molybdenum on the silicon site near the a-SiO2/1L-MoS2 interface (3.1 Å from interface 2 in a-SiO2, coordinated by 4 O) was studied in HISS (remark: one site in one model; one charge is only metastable; includes a wider rearrangement of the stack; the defect moves or rebonds away from this site; not converged with the cell's size; the same calculation in HSE06 missed its lab check), where its transition level above valence band of monolayer MoS2 (0/-1) equals 3.40 eV.
the reactant complex of the gas-phase oxidative addition TaHCp2 + HF → TaH2Cp2F (triplet) was studied in ωB97M-V//ωB97X-D3(BJ) (remark: not checked against measurements; strong spin-orbit coupling is left out), where its enthalpy at 298 K relative to the separated reactants equals -36.9 kJ/mol.
An O atom (bonded to 3 Ga; 2.46 Å from the defect) at interstitial H (charge -1; as H on metal; nearest metals Ga at 1.5 Å, Ga at 2.6 Å, Ga at 2.8 Å, Ga at 3.1 Å and Zn at 3.1 Å) in amorphous gallium-zinc oxide (2:1 Ga:Zn) was studied in DFT (r2SCAN) (remark: such values missed their lab check; a learned potential made the glass; usually not the lowest form at this charge; includes a lasting rearrangement of the glass), where its quadrupole coupling C_Q of ¹⁷O equals 5.93 MHz and its field-gradient asymmetry η equals 0.26.
A surface Ga atom (bonded to 3 As, and to N of the adsorbate; 0.3 Å below the adsorbate-free surface's top heavy atom; one of 2 alike) beside intact adsorbed Hf(NMe2)4 on pristine GaAs (110) facet (adsorption density 0.74 nm⁻²) was studied in r2SCAN on r2SCAN+rVV10 geometries, where its Bader charge of Ga (ground state) equals 0.84 e and its Bader charge of Ga (with the core hole, counting its charge) equals 0.81 e.
Within r2SCAN ΔSCF on r2SCAN+rVV10 geometries, a surface Ti atom (bonded to 5 N and H, and to C of the adsorbate; 0.1 Å below the adsorbate-free surface's top heavy atom) beside the adsorbed product of the step AlMe2* → AlMe* + Me* (earlier: AlMe3 monomer dissociates at its bond to Me) on pristine TiN (100) facet (adsorption density 0.86 nm⁻²) (remark: its lab check passed, but had no case like this; the program warned about the relaxation's electronic state; the product may have lower forms) is found to have a core-level Ti 2p3/2 binding-energy shift (relative to the substrate's own line) of 0.20 eV, an initial-state part of the Ti 2p3/2 shift (relative to the substrate's own line) of 0.30 eV and a final-state (screening) part of the Ti 2p3/2 shift (relative to the substrate's own line) of -0.10 eV.
HfC (Fm-3m) (in tension along [110], other stresses relaxed) was studied in DFT (r2SCAN), where its transverse strain (perpendicular to the load and to [001], at 1% tensile strain) equals -0.2 %, its transverse strain (perpendicular to the load and to [001], at 2.5% tensile strain) equals -0.6 %, its transverse strain (perpendicular to the load and to [001], at 5% tensile strain) equals -0.9 %, its transverse strain (perpendicular to the load and to [001], at 7.5% tensile strain) equals -1.3 %, its transverse strain (perpendicular to the load and to [001], at 10% tensile strain) equals -1.6 % and its transverse strain (perpendicular to the load and to [001], at 12.5% tensile strain) equals -1.8 %.
A Ga atom (neighbours O at 1.83, 1.84 and 1.85 Å; H at 1.68 Å; nearest metal In at 2.89 Å; 1.68 Å from the defect) at an O vacancy holding two H (charge +2; as one H on metal and a hydroxyl; the missing O was bonded to 2 In and 1 Ga; nearest metals Ga at 1.8 Å, In at 2.0 Å, In at 2.3 Å, In at 3.2 Å and In at 3.5 Å) in non-crystalline In–Ga–Zn oxide with [In]:[Ga]:[Zn] = 10:1:1 was studied in DFT (r2SCAN) (remark: not checked against measurements; a learned potential made the glass; without the cell's charged background, about 0.2 eV higher per unit of positive charge; with the core hole its sign may differ), where its initial-state Ga 1s binding-energy shift (relative to its element's mean in the defect-free film) equals 0.72 eV and its initial-state Ga 1s binding-energy shift (relative to the same atom without the defect) equals 0.68 eV.
Within LDA + Kubo-Greenwood on PBEsol geometries, iridium atoms randomly occupying ruthenium lattice sites in Ru (P6_3/mmc) (c = 25.0/100 per lattice site, no phonons, direction-averaged) (remark: the extrapolation to zero broadening is over 20% unsure; spin-orbit coupling, which is left out, would probably raise it) is found to have a residual resistivity of 3.7 μΩ cm and a residual resistivity per defect concentration of 0.15 μΩ cm per % of sites.
Within LAK on r2SCAN geometries, a Ga atom (bonded to 4 O; 2.38 Å from the defect) at interstitial H (charge -1; as a hydroxyl; nearest metals Ga at 2.4 Å, Ga at 2.5 Å, Ga at 2.8 Å, In at 2.9 Å and In at 3.2 Å) in amorphous In-Ga oxide (In:Ga = 1:2) (remark: such values missed their lab check; a learned potential made the glass; metals trap two of the electrons, and in HSE06 such forms are almost never as stable as charge +1; includes a lasting rearrangement of the glass) is found to have a quadrupole coupling C_Q of ⁷¹Ga of 14.0 MHz.
Within r2SCAN on HSE06 geometries, Mn_i in diamond-cubic Ge (at the measured lattice, charge +1, spin 2, about C3v symmetry, nucleus: Ge with 4 Ge at 2.45 to 2.53 Å and 1 Mn at 2.46 Å, 2.46 Å from the atom with the most spin) (remark: the isotropic part lacks core polarization) is found to have an isotropic ⁷³Ge hyperfine coupling a of 7.85 MHz and an axial ⁷³Ge hyperfine coupling b (A∥ = a + 2b) of 1.01 MHz.
Within DFT (r2SCAN), an O atom (bonded to 3 In and 1 Zn; 2.91 Å from the defect) at an O vacancy holding one H (charge +1; as H on metal; the missing O was bonded to 2 In and 1 Zn; nearest metals Zn at 1.9 Å, In at 2.2 Å, In at 2.6 Å, Zn at 2.7 Å and In at 3.3 Å) in amorphous indium-zinc oxide (5:1 In:Zn) (remark: not checked against measurements; a learned potential made the glass; includes a lasting rearrangement of the glass; without the cell's charged background, about 0.2 eV higher per unit of positive charge; with the core hole its sign may differ) is found to have an initial-state O 1s binding-energy shift (relative to its element's mean in the defect-free film) of -0.18 eV and an initial-state O 1s binding-energy shift (relative to the same atom without the defect) of -0.01 eV.
A loss peak (mostly the O-H stretch of hydrogen-bonded OH bonded to two Zn) in the infrared difference spectrum (after less before, reacting groups only, field normal to the surface, 20 cm-1 line width) of the step O-H* + O-WF5* → (O)2WF4* + HF (earlier: WF6 binds at O-H and loses F as HF) on InGaZnO4 (amorphous, surface OH: 6.9 nm⁻²) (slab model with a cell area of 1.2 nm²) was studied in r2SCAN+rVV10 (remark: not checked against measurements; one small patch, and a learned potential made the glass; the product may have lower forms), where its infrared intensity lost (per cell, as that of one line of the same height) equals 60 km/mol.
Within DFT (r2SCAN), an O atom (bonded to 3 In and 1 Zn; 3.31 Å from the defect) at an O vacancy (charge 0; the missing O was bonded to 2 In, 1 Ga and 1 Zn; nearest metals In at 2.3 Å, In at 2.4 Å, Zn at 2.5 Å, Ga at 3.0 Å and Zn at 3.2 Å) in non-crystalline In–Ga–Zn oxide with [In]:[Ga]:[Zn] = 2:1:3 (remark: such values missed their lab check; a learned potential made the glass) is found to have a quadrupole coupling C_Q of ¹⁷O of 2.81 MHz and a field-gradient asymmetry η of 0.61.
Within harmonic transition-state theory on rev-vdW-DF2, the reaction C2H5* → C2H4* + H* on Si-terminated Mo5Si3(110) (remark: this method missed its lab check on barriers) is found to have a log10 of the forward rate constant in s⁻¹ (200 °C) of 1.7, a log10 of the forward rate constant in s⁻¹ (300 °C) of 3.5, a log10 of the forward rate constant in s⁻¹ (400 °C) of 4.9 and a log10 of the backward rate constant in s⁻¹ (300 °C, per site at unit coverages) of 0.1.
Within RPBE at r2SCAN's lattice, P_O in low quartz (O2Si) (charge +1, C1 symmetry, atom: the defect's P, with 2 Si as neighbours) (remark: the ground state's spin is unsure) is found to have a single-atom (Einstein) wavenumber (stiffest axis, with all other atoms held) of 424 cm-1.
Within ωB97X-D3(BJ), the gas-phase oxidative addition NbHCp2 + SiH4 → NbH2(SiH3)Cp2 is found to have a Hirshfeld charge on the Nb in the first reactant of 0.39 e, a Si-H distance (reacting bond in the second reactant) of 1.48 Å, a Si-H Mayer bond order (reacting bond in the second reactant) of 0.96 and a Hirshfeld charge on the Si in the second reactant of 0.29 e.
Rh(hfac)(CO)2(ads) → Rh(CF3C(O)CC(CF3)O)(CO)2(ads) + H(ads) on Rh(111) bearing 11.4 Al atoms per square nanometre (1.57 nm² cell, hfac: hexafluoroacetylacetonate) was studied in rev-vdW-DF2 (remark: this method missed its lab check on clean surfaces' barriers; the surface itself rearranges; it may split as it lands; the layer has a lower arrangement that the search missed; the layer rearranges into a higher form than its reference, and a lower one may exist; the search may have missed a lower arrangement of the layer), where its activation barrier from the adsorbed reactant equals 2.22 eV.
Fluorine atoms randomly occupying silicon lattice sites in NiSi (Pnma) (c = 12.0/100 per lattice site, or 24% relative to Si sites only) was studied in DFT (PBEsol) (remark: the lattice partly rebuilt itself on relaxing; a cell changed shape, which a film might not allow; not fully relaxed), where its typical distance from F to the nearest F equals 2.59 Å, its typical distance from F to the nearest Si equals 2.83 Å, its typical distance from F to the nearest Ni equals 2.01 Å, its typical distance from Si to the nearest Si equals 2.57 Å, its typical distance from Si to the nearest Ni equals 2.24 Å and its typical distance from Ni to the nearest Ni equals 2.58 Å.
Within r2SCAN with semicore states, an O atom (bonded to 4 Zn at 1.91 to 1.98 Å) in amorphous gallium-zinc oxide (1:5 Ga:Zn) (pristine, quenched model 6) (remark: such values missed their lab check; a learned potential made the glass) is found to have a quadrupole coupling C_Q of ¹⁷O of 1.01 MHz.
Within r2SCAN on HSE06 geometries, Tc on Ti's site in tetragonal SrTiO3 (I4/mcm) (charge 0, spin 3/2, about C1 symmetry, nucleus: O with 1 Ti at 1.90 Å, 1 Tc at 2.00 Å and 2 Sr at 2.67 to 2.72 Å, 2.0 Å from the atom with the most spin) (remark: some of the distortion may be the host's own; in a test radical the isotropic part was over 25% off the all-electron value) is found to have an isotropic ¹⁷O hyperfine coupling a of -1.67 MHz and an axial ¹⁷O hyperfine coupling b (A∥ = a + 2b) of 1.63 MHz.
Within optB86b-vdW on r2SCAN geometries, vacancy-mediated Zr diffusion in SiTi (Pnma) (on the Ti site, paired with a V_Ti, axes b < c < a) (remark: not checked against measurements) is found to have a solute-vacancy binding energy (positive if they attract) of 0.05 eV.
Eu-doped polar orthorhombic ZrO2 (Pca2₁) with Eu on 6.25% of cation sites and charge-compensating vacancies on 1.56% of O sites (relaxed lattice parameters and positions (zero stress), one Zr30Eu2O63 SQS, no configurational averaging) was studied in r2SCAN+rVV10 (remark: not checked against measurements), where its lattice constant a equals 5.278 Å, its lattice constant b equals 5.090 Å and its lattice constant c equals 5.127 Å.
The band of the Hf-O stretch of O bonded to Hf and Mo (mixed with the Mo-O stretch of O bonded to three Hf and Mo; the higher in wavenumber of 2 such; one mode per cell) at the reacting site after the step O-MoO2Cl* + H2O → O-MoO2(OH)* + HCl (earlier: MoO2Cl2 binds at O-H and loses Cl as HCl) on hydroxylated m-HfO2(-111) with 2.3 terminal and 2.3 bridging OH groups per nm² (slab model with a cell area of 1.3 nm²) was studied in rev-vdW-DF2 (remark: such values missed their lab check in r2SCAN+rVV10; the product may have lower forms), where its harmonic wavenumber equals 483 cm-1.
An added P atom (bonded to 3 Si at 2.17 to 2.19 Å; 0.3 Å into the 4H-SiC from the interface at the C face (000-1) of 4H-SiC) at a C dangling bond (backed by three Si) with P in place of the C (charge 0; 0.3 Å into the 4H-SiC from the interface at the C face (000-1) of 4H-SiC) in a stack of SiO2 on the polar planes of SiC (4H polytype) was studied in HSE06 ΔSCF (remark: atoms' shifts narrowly missed their lab check; one small model of the interface), where its core-level P 2p3/2 binding energy (from the valence band maximum of 4H-SiC, calibrated to one measured line) equals 126.89 eV.
Within r2SCAN ΔSCF on r2SCAN+rVV10 geometries, a C atom (bonded to O and 2 C, and to P of the surface) of intact adsorbed hexafluoroacetylacetone (enol) on bare InP(110) (coverage 0.68 per nm²) (remark: not checked against measurements) is found to have a core-level C 1s binding-energy shift (relative to C bonded to O and 2 C in gaseous Hhfac, 1.31, 1.36 and 1.52 Å from its heavy neighbours) of -2.49 eV, an initial-state part of the C 1s shift (relative to C bonded to O and 2 C in gaseous Hhfac, 1.31, 1.36 and 1.52 Å from its heavy neighbours) of -0.45 eV and a final-state (screening) part of the C 1s shift (relative to C bonded to O and 2 C in gaseous Hhfac, 1.31, 1.36 and 1.52 Å from its heavy neighbours) of -2.04 eV.
The reaction Si-O + H2 → Si-H + H-O of one molecule with one Si-O bond in amorphous Si40O70 cell representing SiOₓ at x = 1.75 (at one 1.65 Å bond picked for a low transition state, with the attacked Si bonded to 3 O and 1 Si, and the leaving O to 2 Si at an angle of 135° to the bond, at the transition state) was studied in r2SCAN+rVV10 (remark: the glass is a bond-switching model), where its imaginary wavenumber with the rest of the glass held still equals 1126 cm-1, its distance from the attacked Si to the leaving O equals 1.87 Å, its distance from the attacked Si to the molecule's attacking H equals 1.73 Å, its distance from the molecule's attacking H to the transferred H equals 1.17 Å and its distance from the leaving O to the transferred H equals 1.12 Å.
Within LAK with a full core hole on r2SCAN geometries, the O atom (of those within 4 Å) whose 1s level changes most at an O vacancy (charge 0) in amorphous In-Ga-Zn oxide (In:Ga:Zn = 2:1:2) (remark: such values missed their lab check; a learned potential made the glass; some sites may ionize in a larger cell; some sites include a lasting rearrangement of the glass) is found to have a shift of the onset of the O K-edge absorption (relative to the same atom without the defect, highest of 27 sites) of 0.36 eV, a scatter (1σ) of the shift of the onset of the O K-edge absorption (over 27 sites) of 0.36 eV, a shift of the onset of the O K-edge absorption (relative to the same atom without the defect, mean over the 5 sites where it's bonded to 2 In, 1 Ga and 1 Zn) of -0.32 eV and a shift of the onset of the O K-edge absorption (relative to the same atom without the defect, mean over the 3 sites where it's bonded to 1 In and 2 Ga) of -0.23 eV.
Ge on Al's site next to a vacancy of Al in wurtzite AlN (P63mc) (charge +1, spin 3/2, about Cs symmetry, nucleus: N with 1 Ge at 1.81 Å and 2 Al at 1.85 Å, 3.41 Å from the atom with the most spin) was studied in hybrid DFT (HSE06), where its net p spin on the atom (in its PAW sphere) equals 0.109 electrons.
Within LAK on r2SCAN geometries, a Ga atom (bonded to 4 O; 3.36 Å from the defect) at an O vacancy holding one H (charge -1; as H on metal; the missing O was bonded to 1 Ga and 3 Zn; nearest metals Zn at 1.7 Å, Ga at 1.8 Å, Zn at 2.1 Å, Zn at 2.1 Å and Ga at 3.4 Å) in non-crystalline In–Ga–Zn oxide with [In]:[Ga]:[Zn] = 1:3:6 (remark: such values missed their lab check; a learned potential made the glass; it may ionize in a larger cell; metals trap two of the electrons, and in HSE06 such forms are almost never as stable as charge +1) is found to have a quadrupole coupling C_Q of ⁷¹Ga of 6.1 MHz.
Within HSE06 (relaxed in HSE06), Cl at an interstitial site in amorphous Ga-Zn oxide (Ga:Zn = 1:1 at. ratio) (site-averaged, EF at the CBM, relative to ½Cl2) (remark: a learned potential made the glass; not checked against measurements) is found to have a formation energy (charge -1) of -1.37 eV.
Interstitial Mn in IrSi (Pnma) was studied in RPBE on r2SCAN geometries (remark: not checked against measurements), where its solution energy (against bulk Mn) equals 1.38 eV.
Within LC-ωPBE-D3(BJ)/SMD//B3LYP-D4 with no outer waters, the aqueous conversion of [Zn(C6H5N3)2(H2O)4]²⁺ (octahedral, singlet, ligand bound by 2 ring N, protonated at ring N ×2) to [Zn(C6H5N3)2(H2O)2]²⁺ (tetrahedral, singlet, ligand bound by 2 ring N, protonated at ring N ×2) (balanced by liquid water; ligand, in any protonation state: benzotriazole) (remark: not checked against measurements) is found to have a standard Gibbs energy change at 25 °C of 1.0 kJ/mol.